Simulation summary

gaseous WOCl4(OH2), name: aquatetrachlorooxotungsten
functional: G0W0@ωB97X-D3(BJ)//ωB97X-D3(BJ)
remark: not checked against measurements
binding energy of occupied level 7 (counted from the highest, with levels of like energy grouped): 13.2 eV
binding energy of occupied level 8 (counted from the highest, with levels of like energy grouped): 13.9 eV
binding energy of occupied level 9 (counted from the highest, with levels of like energy grouped): 14.0 eV
binding energy of occupied level 10 (counted from the highest, with levels of like energy grouped): 14.7 eV
binding energy of occupied level 11 (counted from the highest, with levels of like energy grouped): 14.7 eV
binding energy of occupied level 12 (counted from the highest, with levels of like energy grouped): 14.9 eV

gaseous RuS3, name: ruthenium trisulfide
functional: G0W0@ωB97X-D3(BJ)//ωB97X-D3(BJ)
remark: not checked against measurements
binding energy of occupied level 7 (counted from the highest, with levels of like energy grouped): 13.8 eV
binding energy of occupied level 8 (counted from the highest, with levels of like energy grouped): 21.4 eV
binding energy of occupied level 9 (counted from the highest, with levels of like energy grouped): 21.9 eV

gaseous Co(OMe)2, name: dimethoxocobalt
functional: G0W0@ωB97X-D3(BJ)//ωB97X-D3(BJ)
remark: not checked against measurements
binding energy of occupied level 7 (counted from the highest, with levels of like energy grouped): 10.9 eV
binding energy of occupied level 8 (counted from the highest, with levels of like energy grouped): 10.9 eV
binding energy of occupied level 9 (counted from the highest, with levels of like energy grouped): 11.0 eV
binding energy of occupied level 10 (counted from the highest, with levels of like energy grouped): 12.8 eV
binding energy of occupied level 11 (counted from the highest, with levels of like energy grouped): 13.8 eV
binding energy of occupied level 12 (counted from the highest, with levels of like energy grouped): 13.9 eV

gaseous FeCpMe(CO), name: carbonyl(cyclopentadienyl)(methyl)iron
functional: G0W0@ωB97X-D3(BJ)//ωB97X-D3(BJ)
remark: not checked against measurements
binding energy of occupied level 7 (counted from the highest, with levels of like energy grouped): 9.2 eV
binding energy of occupied level 8 (counted from the highest, with levels of like energy grouped): 9.3 eV
binding energy of occupied level 9 (counted from the highest, with levels of like energy grouped): 9.4 eV
binding energy of occupied level 10 (counted from the highest, with levels of like energy grouped): 9.5 eV
binding energy of occupied level 11 (counted from the highest, with levels of like energy grouped): 10.2 eV
binding energy of occupied level 12 (counted from the highest, with levels of like energy grouped): 10.6 eV

gaseous YH(OiPr)2, name: hydridodiisopropoxoyttrium
functional: G0W0@ωB97X-D3(BJ)//ωB97X-D3(BJ)
remark: not checked against measurements
binding energy of occupied level 7 (counted from the highest, with levels of like energy grouped): 14.7 eV
binding energy of occupied level 8 (counted from the highest, with levels of like energy grouped): 15.2 eV
binding energy of occupied level 9 (counted from the highest, with levels of like energy grouped): 16.0 eV
binding energy of occupied level 10 (counted from the highest, with levels of like energy grouped): 19.0 eV
binding energy of occupied level 11 (counted from the highest, with levels of like energy grouped): 22.4 eV
binding energy of occupied level 12 (counted from the highest, with levels of like energy grouped): 24.1 eV

gaseous RuCl(NH2), name: amidochlororuthenium
functional: G0W0@ωB97X-D3(BJ)//ωB97X-D3(BJ)
remark: not checked against measurements
binding energy of occupied level 7 (counted from the highest, with levels of like energy grouped): 11.1 eV
binding energy of occupied level 8 (counted from the highest, with levels of like energy grouped): 11.2 eV
binding energy of occupied level 9 (counted from the highest, with levels of like energy grouped): 11.6 eV
binding energy of occupied level 10 (counted from the highest, with levels of like energy grouped): 12.0 eV
binding energy of occupied level 11 (counted from the highest, with levels of like energy grouped): 12.0 eV
binding energy of occupied level 12 (counted from the highest, with levels of like energy grouped): 12.6 eV

gaseous MnCl3, name: manganese trichloride
functional: G0W0@ωB97X-D3(BJ)//ωB97X-D3(BJ)
remark: not checked against measurements
binding energy of occupied level 7 (counted from the highest, with levels of like energy grouped): 12.6 eV
binding energy of occupied level 8 (counted from the highest, with levels of like energy grouped): 12.8 eV
binding energy of occupied level 9 (counted from the highest, with levels of like energy grouped): 13.1 eV
binding energy of occupied level 10 (counted from the highest, with levels of like energy grouped): 13.1 eV
binding energy of occupied level 11 (counted from the highest, with levels of like energy grouped): 13.1 eV
binding energy of occupied level 12 (counted from the highest, with levels of like energy grouped): 13.7 eV

gaseous MoOCl(OH), name: chloro(hydroxo)oxomolybdenum
functional: G0W0@ωB97X-D3(BJ)//ωB97X-D3(BJ)
remark: not checked against measurements
binding energy of occupied level 7 (counted from the highest, with levels of like energy grouped): 12.4 eV
binding energy of occupied level 8 (counted from the highest, with levels of like energy grouped): 12.7 eV
binding energy of occupied level 9 (counted from the highest, with levels of like energy grouped): 13.2 eV
binding energy of occupied level 10 (counted from the highest, with levels of like energy grouped): 13.3 eV
binding energy of occupied level 11 (counted from the highest, with levels of like energy grouped): 13.9 eV
binding energy of occupied level 12 (counted from the highest, with levels of like energy grouped): 14.1 eV

gaseous NbMe, name: methylniobium
functional: G0W0@ωB97X-D3(BJ)//ωB97X-D3(BJ)
remark: not checked against measurements
binding energy of occupied level 7 (counted from the highest, with levels of like energy grouped): 21.1 eV
binding energy of occupied level 8 (counted from the highest, with levels of like energy grouped): 37.6 eV
binding energy of occupied level 9 (counted from the highest, with levels of like energy grouped): 38.7 eV

gaseous ZrBr, name: zirconium monobromide
functional: G0W0@ωB97X-D3(BJ)//ωB97X-D3(BJ)
remark: not checked against measurements; a ground state's spin is unsure
binding energy of occupied level 7 (counted from the highest, with levels of like energy grouped): 37.1 eV

gaseous IrCp(thf), name: (cyclopentadienyl)(tetrahydrofuran)iridium
functional: G0W0@ωB97X-D3(BJ)//ωB97X-D3(BJ)
remark: not checked against measurements; a ground state's spin is unsure
binding energy of occupied level 7 (counted from the highest, with levels of like energy grouped): 7.2 eV
binding energy of occupied level 8 (counted from the highest, with levels of like energy grouped): 7.5 eV
binding energy of occupied level 9 (counted from the highest, with levels of like energy grouped): 8.9 eV
binding energy of occupied level 10 (counted from the highest, with levels of like energy grouped): 9.6 eV
binding energy of occupied level 11 (counted from the highest, with levels of like energy grouped): 11.1 eV
binding energy of occupied level 12 (counted from the highest, with levels of like energy grouped): 12.5 eV

gaseous Zr(SH)3, name: tris(sulfanyl)zirconium
functional: G0W0@ωB97X-D3(BJ)//ωB97X-D3(BJ)
remark: not checked against measurements
binding energy of occupied level 7 (counted from the highest, with levels of like energy grouped): 37.1 eV
binding energy of occupied level 8 (counted from the highest, with levels of like energy grouped): 37.6 eV

gaseous Ru(acac)2, name: bis(acetylacetonato)ruthenium
functional: G0W0@ωB97X-D3(BJ)//ωB97X-D3(BJ)
remark: not checked against measurements
binding energy of occupied level 7 (counted from the highest, with levels of like energy grouped): 8.9 eV
binding energy of occupied level 8 (counted from the highest, with levels of like energy grouped): 9.7 eV
binding energy of occupied level 9 (counted from the highest, with levels of like energy grouped): 9.8 eV
binding energy of occupied level 10 (counted from the highest, with levels of like energy grouped): 10.6 eV
binding energy of occupied level 11 (counted from the highest, with levels of like energy grouped): 11.6 eV
binding energy of occupied level 12 (counted from the highest, with levels of like energy grouped): 12.2 eV

gaseous In(C5Me5)Me, name: methyl(pentamethylcyclopentadienyl)indium
functional: G0W0@ωB97X-D3(BJ)//ωB97X-D3(BJ)
remark: not checked against measurements
binding energy of occupied level 7 (counted from the highest, with levels of like energy grouped): 12.3 eV
binding energy of occupied level 8 (counted from the highest, with levels of like energy grouped): 12.5 eV
binding energy of occupied level 9 (counted from the highest, with levels of like energy grouped): 13.3 eV
binding energy of occupied level 10 (counted from the highest, with levels of like energy grouped): 13.7 eV
binding energy of occupied level 11 (counted from the highest, with levels of like energy grouped): 13.9 eV
binding energy of occupied level 12 (counted from the highest, with levels of like energy grouped): 14.4 eV

gaseous MoMeF, name: fluoro(methyl)molybdenum
functional: G0W0@ωB97X-D3(BJ)//ωB97X-D3(BJ)
remark: not checked against measurements
binding energy of occupied level 7 (counted from the highest, with levels of like energy grouped): 13.7 eV
binding energy of occupied level 8 (counted from the highest, with levels of like energy grouped): 14.0 eV
binding energy of occupied level 9 (counted from the highest, with levels of like energy grouped): 14.0 eV
binding energy of occupied level 10 (counted from the highest, with levels of like energy grouped): 14.0 eV
binding energy of occupied level 11 (counted from the highest, with levels of like energy grouped): 14.2 eV
binding energy of occupied level 12 (counted from the highest, with levels of like energy grouped): 14.4 eV

gaseous Mo(CO)(CNMe), name: carbonyl(methyl isocyanide)molybdenum
functional: G0W0@ωB97X-D3(BJ)//ωB97X-D3(BJ)
remark: not checked against measurements; a ground state's spin is unsure
binding energy of occupied level 7 (counted from the highest, with levels of like energy grouped): 11.8 eV
binding energy of occupied level 8 (counted from the highest, with levels of like energy grouped): 12.1 eV
binding energy of occupied level 9 (counted from the highest, with levels of like energy grouped): 12.9 eV
binding energy of occupied level 10 (counted from the highest, with levels of like energy grouped): 13.4 eV
binding energy of occupied level 11 (counted from the highest, with levels of like energy grouped): 14.2 eV
binding energy of occupied level 12 (counted from the highest, with levels of like energy grouped): 15.6 eV